First-principles data

Task: estimate the r²SCAN on PBEsol geometries result for atomic site-swapping disorder in Al3Cu2 (P-3m1) (LRO parameter 0.75, ordered = 1, random = 0) (remark: a cell changed shape, which a film might not allow).
Answer: N(E_F) 0.26 states/(eV atom) and E − E_perfect per atom 0.077 eV atom⁻¹

Task: estimate the RPBE on rescaled r²SCAN geometries result for an unsupported 1.18-nm-thick nanosheet with (111) faces, made of molybdenum (Im-3m) (thickness: 13 atomic layers, adsorbate: Cl (ordered, top side only), coverage: 5.8 atoms/nm²).
Answer: electronic density of states D(E_F) per atom of the conducting material 0.689 states/(eV atom)

Q: What does DFT (PBEsol) give for Al randomly substituted for Ni in trinickel aluminide (Pm-3m) (8% of Ni sites or 5.8 defects per 100 total sites, initial magnetic moments parallel) (remark: any ferromagnetism of this host is weak, and may not be real)?
A: The N(E_F) is 0.72 states/(eV atom).

Task: estimate the RPBE on rescaled r²SCAN geometries result for a free-standing 2.99 nm thick (0001) film of Ru (P63/mmc) (14 atomic layers, with 7.9 H atoms/nm² adsorbed in an ordered layer on the top face).
Answer: electronic density of states D(E_F) per atom of the conducting material 1.01 states/(eV atom)

Q: What does r²SCAN on PBEsol geometries give for randomly placed Hf atoms on Ta sites in Ta (Im-3m) (12.0 per 100 lattice sites)?
A: The N(E_F) is 1.3 states/(eV atom).

Task: estimate the LDA on PBEsol geometries result for atomic site-swapping disorder in AlZr3 (Pm-3m) (LRO parameter 0.74, ordered = 1, random = 0).
Answer: N(E_F) 0.95 states/(eV atom) and E − E_perfect per atom 0.074 eV atom⁻¹

Q: What does DFT (PBEsol) give for randomly placed Ti atoms on Al sites in NiAl (Pm-3m) (2.8 per 100 lattice sites, or 6% of the Al sites)?
A: The N(E_F) is 0.40 states/(eV atom).

Task: estimate the DFT (r2SCAN) result for an unsupported 1-nm-thick nanosheet with (11-20) faces, made of Al3Ni2 (P-3m1) (5-layer slab).
Answer: N(E_F) 0.352 states/(eV atom)

Task: estimate the PBEsol on rescaled r²SCAN geometries result for an unsupported Ø 0.99 nm nanowire with [110] axial orientation, made of AlOs (Pm-3m) (modeled as a periodic Al12Os12 cell of 24 atoms) (remark: partly reconstructed from the ideal cut).
Answer: N(E_F) 0.303 states/(eV atom)

Q: What does DFT (r2SCAN) give for an unsupported 0.71-nm-thick nanosheet with (0001) faces, made of tungsten carbide (P-6m2) (ordered array of 6.8 chlorine adatoms per nm² on the upper face of 5 atomic layers ending in tungsten on both sides)?
A: The electronic density of states D(E_F) per atom of the conducting material is 0.484 states/(eV atom).

Task: estimate the r²SCAN on rescaled PBEsol geometries result for a free-standing 0.79 nm thick (0001) film of Co (P63/mmc) (4 atomic layers, with 9.6 Cl atoms/nm² adsorbed in an ordered layer on the top face) (remark: a lower magnetic state may have been missed).
Answer: electronic density of states D(E_F) per atom of the conducting material 0.496 states/(eV atom)

Q: What does DFT (PBEsol) give for Cl randomly substituted for Si in zirconium disilicide (Cmcm) (9% of Si sites, equivalent to 5.9 per 100 total lattice sites)?
A: The N(E_F) is 0.33 states/(eV atom).

Q: What does PBEsol on rescaled r²SCAN geometries give for an unsupported 0.68-nm-thick nanosheet with (111) faces, made of AlSc (Pm-3m) (7 atomic layers, symmetric Al termination)?
A: The N(E_F) is 0.593 states/(eV atom).

Task: estimate the RPBE on rescaled r²SCAN geometries result for an unsupported Ø 0.59 nm nanowire with [10-10] axial orientation, made of titanium (P63/mmc) (8-atom repeat unit) (remark: partly reconstructed from the ideal cut).
Answer: N(E_F) 0.676 states/(eV atom)

Task: estimate the RPBE on rescaled r²SCAN geometries result for an unsupported 1.75-nm-thick nanosheet with (100) faces, made of cobalt monosilicide (P213) (32 atomic layers thick, Co/Si termination on both sides, each cut 0.87 Å above the adjacent Co/Si layer, ordered O adsorption on the top side at a coverage of 5.2 atoms/nm²).
Answer: electronic density of states D(E_F) per atom of the conducting material 0.425 states/(eV atom)

Task: estimate the r²SCAN on PBEsol geometries result for randomly placed Ag atoms on Ru sites in RuAl (Pm-3m) (2.8 per 100 lattice sites, or 6% of the Ru sites).
Answer: N(E_F) 0.71 states/(eV atom)

Task: estimate the LDA on PBEsol geometries result for randomly placed Nb atoms on Al sites in Nb3Al (Pm-3n) (6.2 per 100 lattice sites, or 25% of the Al sites).
Answer: N(E_F) 1.2 states/(eV atom)

Task: estimate the DFT (r2SCAN) result for an unsupported 1.24-nm-thick nanosheet with (111) faces, made of nickel disilicide (Fm-3m) (slab of 12 atomic layers cleaved to leave Si 0.78 Å above the underlying Ni plane on each face, upper face carrying an ordered array of 8 N adatoms per nm²) (remark: the adsorbed layer is unstable against desorbing as molecules).
Answer: electronic density of states D(E_F) per atom of the conducting material 0.207 states/(eV atom)

Task: estimate the DFT (PBEsol) result for Cl randomly substituted for Si in dinickel silicide (Pnma) (19% of Si sites, equivalent to 6.2 per 100 total lattice sites) (remark: many defects may have changed form on relaxing).
Answer: N(E_F) 0.50 states/(eV atom)

Task: estimate the DFT (r2SCAN) result for an unsupported 3.1-nm-thick nanosheet with (0001) faces, made of Al3Pd2 (P-3m1) (30 atomic planes, both surfaces ending in Al 1.02 Å above the adjacent Pd plane as cut).
Answer: N(E_F) 0.228 states/(eV atom)

Task: estimate the PBEsol on rescaled r²SCAN geometries result for a free-standing 1.22 nm thick (100) film of PtAl (P213) (10 atomic layers, both faces Al/Pt-terminated and cut 0.92 Å above the next Al/Pt layer, with 4.2 F atoms/nm² adsorbed in an ordered layer on the top face).
Answer: electronic density of states D(E_F) per atom of the conducting material 0.235 states/(eV atom)

Task: estimate the RPBE on rescaled r²SCAN geometries result for an unsupported 2.96-nm-thick nanosheet with (101) faces, made of HfAl3 (I4/mmm) (D0₂₂ phase, N = 33 layers, Al-terminated both sides, cut at 0.90 Å above the next Al layer) (remark: partly reconstructed from the ideal cut).
Answer: N(E_F) 0.308 states/(eV atom)

Task: estimate the PBEsol on rescaled r²SCAN geometries result for a free-standing 2.92 nm thick (111) film of TaN (Fm-3m) (23 atomic layers, both faces Ta-terminated).
Answer: N(E_F) 0.380 states/(eV atom)

Q: What does r²SCAN on PBEsol geometries give for Mo randomly substituted for Al in aluminum (Fm-3m) (concentration of 12.0 per 100 host sites)?
A: The N(E_F) is 0.42 states/(eV atom).

Task: estimate the PBEsol on rescaled r²SCAN geometries result for an unsupported 0.21-nm-thick nanosheet with (110) faces, made of platinum dialuminide (Fm-3m) (1 monolayer).
Answer: N(E_F) 0.597 states/(eV atom)

Q: What does LDA on PBEsol geometries give for a random distribution of chromium vacancies in trichromium silicide (Pm-3n) (8% of Cr sites or 6.2 defects per 100 total sites, initial magnetic moments parallel) (remark: from only one cell)?
A: The N(E_F) is 0.78 states/(eV atom).

Task: estimate the r²SCAN on PBEsol geometries result for Cl randomly substituted for Si in titanium disilicide (Fddd) (4% of Si sites, equivalent to 2.9 per 100 total lattice sites).
Answer: N(E_F) 0.27 states/(eV atom)

Task: estimate the PBEsol on rescaled r²SCAN geometries result for an unsupported 0.45-nm-thick nanosheet with (100) faces, made of tantalum carbide (Fm-3m) (2-layer slab).
Answer: N(E_F) 0.382 states/(eV atom)

Task: estimate the PBEsol + non-self-consistent spin-orbit coupling on rescaled r²SCAN geometries result for an unsupported Ø 0.63 nm nanowire with [100] axial orientation, made of diplatinum silicide (I4/mmm) (modeled as a periodic Pt5Si3 cell of 8 atoms) (remark: partly reconstructed from the ideal cut).
Answer: N(E_F) 0.275 states/(eV atom)

Q: What does DFT (r2SCAN) give for an unsupported 1.09-nm-thick nanosheet with (112) faces, made of niobium phosphide (I41md) (asymmetric slab of 10 atomic layers, ordered N adlayer (3.4 atoms/nm²) on the Nb-terminated top surface) (remark: magnetic here, unlike the bulk, perhaps spuriously; functionals differ widely on its moments)?
A: The electronic density of states D(E_F) per atom of the conducting material is 0.388 states/(eV atom).

Task: estimate the PBEsol on rescaled r²SCAN geometries result for an unsupported 0.62-nm-thick nanosheet with (110) faces, made of osmium monosilicide (Pm-3m) (3-layer slab).
Answer: N(E_F) 0.610 states/(eV atom)

Q: What does LDA on PBEsol geometries give for Cu randomly substituted for Ta in ditantalum nitride (P-3m1) (18% of Ta sites, equivalent to 12.1 per 100 total lattice sites)?
A: The N(E_F) is 0.38 states/(eV atom).